HSE06 gives a neutral Sc vacancy in Sc3Ru2IrAl3 (P-62m) (27-atom cell, from the pure elements) (remark: doubtful: it includes the strain energy of another functional's geometry) a formation enthalpy of 3.72 eV.

vdW-DF2 gives neutral Rh on the Sc site (8-fold site) in Sc3Rh4Cu (R-3m, No. 166) (32-atom cell, from the pure elements) (remark: doubtful: it includes the strain energy of another functional's geometry) a formation enthalpy of 2.72 eV.

PBEsol gives neutral Ta on the Au site in Ta3Au (P4/mmm, No. 123) (32-atom cell, Ta-rich) a formation enthalpy of -0.09 eV.

BLYP gives the neutral Pt vacancy (site 1 of 2) in TaPt (Pmma, No. 51) (24-atom cell, Ta-rich) (remark: doubtful: it includes the strain energy of another functional's geometry) a formation enthalpy of 1.36 eV.

HSE06 gives neutral B in an interstitial position in Sr4TaTi3O12 (Im-3m, No. 229) (40-atom cell, from the pure elements) (remark: doubtful: it includes the strain energy of another functional's geometry) a formation enthalpy of 5.60 eV.

r2SCAN gives a neutral Sn vacancy in Zr2Ni2Sn (P42/mnm) (40-atom cell, from the pure elements) a formation enthalpy of 3.43 eV.

HSE06 gives a neutral Zn-on-Pd antisite in Sr2PdZn (R3m) (28-atom cell, from the pure elements) (remark: doubtful: it includes the strain energy of another functional's geometry) a formation enthalpy of 1.47 eV.

SevenNet-0 (machine-learned potential) gives neutral Au on the In site in Au4Cu3In (C2/m, No. 12) (32-atom cell, from the pure elements) (remark: doubtful: it relaxed to a cell whose proportions differ from the given one's by over 8%) a formation enthalpy of 0.23 eV.

HSE06 predicts that a neutral Mg-on-Sc antisite in MgSc2In (Fm-3m) (32-atom cell, from the pure elements) (remark: doubtful: it includes the strain energy of another functional's geometry) has a formation enthalpy of 0.52 eV.

PBEsol gives a neutral Ag vacancy (next to 5 Ag, 1 Ru and 8 Sc) in Sc4RuAg3 (P4/mmm) (32-atom cell, from the pure elements) a formation enthalpy of 1.53 eV.

HSE06 predicts that neutral Se on the Bi site in beta-KP2BiSe6 (40-atom cell, from the pure elements) has a formation enthalpy of 2.40 eV.

HSE06 predicts that a neutral O interstitial in CsLiZrF6 (P312) (27-atom cell, from the pure elements) (remark: doubtful: it includes the strain energy of another functional's geometry) has a formation enthalpy of 2.67 eV.

PET-MAD-S 1.6 (machine-learned potential) predicts that the neutral Sn vacancy (site 1 of 2) in PbSn2S3 (P-1, No. 2) (36-atom cell, from the pure elements) has a formation enthalpy of 1.94 eV.

SevenNet-0 (machine-learned potential) gives neutral P on the N site (site 2 of 2) in Ga4N3P (I-42m, No. 121) (32-atom cell, from the pure elements) a formation enthalpy of 1.05 eV.

r2SCAN+D3(BJ)-ATM+SOC predicts that neutral P on the Sb site in ordered In0.25Ga0.75P0.5Sb0.5 (P-4m2, No. 115) (32-atom cell, from the pure elements) (remark: doubtful: it includes the strain energy of another functional's geometry) has a formation enthalpy of -0.37 eV.

HSE06 gives neutral Cd on the S site in ordered Mg0.5Cd0.5S (P-4m2, No. 115) (32-atom cell, from the pure elements) (remark: doubtful: it includes the strain energy of another functional's geometry) a formation enthalpy of 5.62 eV.

r2SCAN+D3(BJ)-ATM gives the neutral Ag vacancy (site 3 of 3) in MgY4Ag5 (P4/mmm, No. 123) (40-atom cell, from the pure elements) a formation enthalpy of 1.42 eV.

r2SCAN gives the neutral Sn vacancy in TaFe2Sn (Fm-3m, No. 225) (32-atom cell, from the pure elements) (remark: not the ground state) a formation enthalpy of 1.91 eV.

WC predicts that neutral Mg on the Cd site (site 1 of 3) in ordered Mg0.125Cd0.75Zn0.125S (P-42m, No. 111) (32-atom cell, from the pure elements) (remark: doubtful: it includes the strain energy of another functional's geometry) has a formation enthalpy of -1.57 eV.

PET-OMat-S (machine-learned potential) gives a neutral Pt-on-Rh antisite (4-fold site) in La2Rh3PtP4 (C222) (30-atom cell, from the pure elements) a formation enthalpy of 0.08 eV.

PBEsol gives neutral Cu on the Ti site in TiCu2Ge (P4/mmm, No. 123) (32-atom cell, from the pure elements) a formation enthalpy of 1.72 eV.

PBEsol gives a neutral Mo vacancy in Nb2W2MoC5 (P3m1) (40-atom cell, from the pure elements) a formation enthalpy of 6.05 eV.

rVV10 predicts that a neutral Se vacancy (site 6 of 8) in Ta2Sn3S2Se8 (P3m1) (45-atom cell, from the pure elements) has a formation enthalpy of 0.93 eV.

PBEsol predicts that a neutral Y self-interstitial in YScN2 (C2/m, No. 12) (32-atom cell, from the pure elements) has a formation enthalpy of 7.09 eV.

LDA predicts that the neutral Cl vacancy in ordered CsCl0.75Br0.25 (Pm-3m, No. 221) (32-atom cell, from the pure elements) (remark: doubtful: it includes the strain energy of another functional's geometry) has a formation enthalpy of 5.18 eV.

r2SCAN+rVV10 gives the neutral Sr vacancy (8-fold site) in Sr3Cr2O8 (C2, No. 5) (26-atom cell, from the pure elements) (remark: doubtful: it includes the strain energy of another functional's geometry) a formation enthalpy of 6.26 eV.

HSE06 gives the neutral Y vacancy (14-fold site) in Y3AlN (Cmcm, No. 63) (30-atom cell, from the pure elements) (remark: doubtful: it includes the strain energy of another functional's geometry) a formation enthalpy of 2.89 eV.

PET-OMat-S (machine-learned potential) predicts that the neutral Te vacancy (site 5 of 7) in ordered W0.5Mo0.5S0.25Te1.75 (P3m1, No. 156) (36-atom cell, from the pure elements) (remark: doubtful: it includes the strain energy of another functional's geometry) has a formation enthalpy of 2.01 eV.

PET-OMat-S (machine-learned potential) predicts that the neutral N vacancy (next to 1 Cu) in La3CuN3 (P4/mmm, No. 123) (28-atom cell, from the pure elements) has a formation enthalpy of 2.84 eV.

PBEsol predicts that neutral Ni on the Pt site (next to 7 Al and 1 Ni) in Pt3NiCuAl7 (Amm2, No. 38) (24-atom cell, from the pure elements) has a formation enthalpy of 1.28 eV.

PBEsol gives a neutral Pd-on-Ge antisite in Y2PdGe2 (P4/mbm) (30-atom cell, from the pure elements) a formation enthalpy of 0.63 eV.

SOGGA gives a neutral Mn self-interstitial in ordered MnClBr0.5I0.5 (Cm, No. 8) (24-atom cell, from the pure elements) (remark: doubtful: it includes the strain energy of another functional's geometry) a formation enthalpy of 2.84 eV.